Simulation summary

non-crystalline In–Ga–Zn oxide with [In]:[Ga]:[Zn] = 2:2:1, O atom (bonded to 1 In, 1 Ga and 1 Zn; 3.36 Å from the defect) at interstitial H (charge +1; as a hydroxyl; nearest metals Ga at 2.3 Å, Ga at 2.5 Å, Ga at 2.6 Å, In at 2.7 Å and In at 3.5 Å) by r²SCAN (remark: such values missed their lab check; a learned potential made the glass; includes a lasting rearrangement of the glass) → C_Q (e²qQ/h) of ¹⁷O 5.82 MHz, EFG tensor asymmetry 0.40
V8N in P42/mnm, r2SCAN structure by r²SCAN → mean Fermi velocity vF 2.80 ×10⁵ m/s
a-InGaZnO4 at a low density of 5.24 g/cm³, Ga atom (bonded to 4 O; 3.78 Å from the defect) at an O vacancy holding one H (charge -1; as H on metal; the missing O was bonded to 2 Ga and 1 Zn; nearest metals Ga at 1.7 Å, Ga at 1.8 Å, Zn at 3.1 Å, Zn at 3.3 Å and In at 3.4 Å) by HSE06 on r2SCAN geometries (remark: such values missed their lab check; a learned potential made the glass; metals trap two of the electrons, and in HSE06 such forms are almost never as stable as charge +1) → C_Q(⁷¹Ga) -14.6 MHz
one W atom on free-standing monolayer 1H-WSe2 with one Se vacancy in the upper face, at the transition state for passing through by r2SCAN+rVV10 → E_def of the sheet 2.65 eV
non-crystalline In–Ga–Zn oxide with [In]:[Ga]:[Zn] = 1:2:1, H atom (neighbours Zn at 1.67 Å (which has 3 O), Ga at 1.86 Å (4 O); nearest O at 2.47 and 2.63 Å) at interstitial H (charge -1; as H on metal; nearest metals Zn at 1.7 Å, Ga at 1.9 Å, Zn at 2.6 Å, Ga at 2.9 Å and In at 3.0 Å) by r²SCAN (remark: such values missed their lab check, which had only other elements; a learned potential made the glass; usually not the lowest form at this charge; includes a lasting rearrangement of the glass) → ²H quadrupole coupling constant C_Q 0.056 MHz, EFG tensor asymmetry 0.23
AlN in P63mc, hexagonal wurtzite, shear plane (10-11), shear direction [-12-10], cell otherwise free to deform by r²SCAN → lowest Christoffel eigenvalue ρv² over all propagation directions at 24.5% shear strain 8.9 GPa
Ti-site-substituted SrTiO3 in the perovskite structure (5 Hf per 8 f.u.), one SQS realization, zero-stress geometry, s.g. P1 by GGA-PBEsol (remark: not checked against measurements) → wavenumber of the lowest-lying optic mode at the Brillouin-zone centre (40-atom cell, no LO–TO splitting) 51 cm⁻¹, max. optical phonon freq. at Γ (40-atom cell, no NAC) 829 cm⁻¹
hydroxyl-terminated monoclinic-phase ZrO2(-111) carrying 4.5 bridging OH groups per nm², after 4.5 OH groups per nm² were each replaced by one Br, reaction OH(surface) + 1/2 Br2(g) → Br(surface) + 1/2 O2(g) + 1/2 H2(g), surface unit cell of 1.33 nm² by rev-vdW-DF2//r2SCAN+rVV10 (remark: not checked against measurements) → average ΔE of reaction over the coverage range from zero to the present coverage 1.66 eV